Calculated properties

## the transition state of the gas-phase silylation Cu(iPr-amd) + Si2H6 → Cu(SiH3) + SiH3N(C(CH3)(NCH(CH3)2))(CH(CH3)2), singlet path; iPr-amd: N,N'-diisopropylacetamidinate
ωB97X-D3(BJ) results
breaking Cu–N bond length: 1.91 Å
Cu-N Mayer bond order (breaking bond): 0.68
breaking Si–Si bond length: 2.63 Å
Mayer bond order of the scissile Si–Si bond: 0.47
length of the developing copper–silicon bond: 2.27 Å
MBO(Cu···Si) for the bond being formed: 0.64

## gaseous Cu(NMe2)2⁺, singlet, cation of: bis(dimethylamido)copper
ωB97X-D3(BJ) results
remark: a ground state's spin is unsure
center–ligand internuclear distance R(Cu–N): 1.863 Å
N–Cu–N angle: 180 °

## gaseous Cu(acnac), acnac: 4-methylamino-3-penten-2-onato
PBE0-D3(BJ) results
r(Cu-N) between the central atom and the ligand: 1.849 Å
r(Cu-O) between the central atom and the ligand: 1.866 Å
IAO partial charge of the central Cu atom: 0.67 e
q(Cu) of the central atom from Bader analysis: 0.63 e

## the gas-phase ligand exchange Cu(Me-amd) + Zn(C2H5)2 → Cu(C2H5) + Zn(Me-amd)(C2H5), Me-amd: N,N'-dimethylacetamidinate
ωB97X-D3(BJ) results
length of the reacting Cu–N bond in the first reactant: 2.03 Å
Cu–N Mayer bond order in the first reactant (reacting bond): 0.94
net charge on the Cu atom in reactant 1 by Hirshfeld partitioning: 0.38 e
Zn–C interatomic distance for the bond undergoing reaction in the second reactant: 1.96 Å
Mayer bond order of the reacting Zn-C bond in the second reactant: 0.97
Hirshfeld charge at the Zn center of the second reactant: 0.48 e

## product complex of the gas-phase ligand exchange Cu(Me-amd) + Si2H6 → CuH + CH3NC(CH3)N(CH3)SiH2SiH3, singlet; Me-amd: N,N'-dimethylacetamidinate
ωB97X-D3(BJ) results
length of the Cu–N bond that is cleaved in the reaction: 1.95 Å
Mayer bond order of the Cu–N bond broken in the reaction: 0.49
length of the Si–H bond that is cleaved in the reaction: 3.42 Å
Mayer bond order of the Si–H bond broken in the reaction: 0.00
Cu–H separation for the bond created by the reaction: 1.52 Å
Cu-H Mayer bond order (bond formed by the reaction): 0.94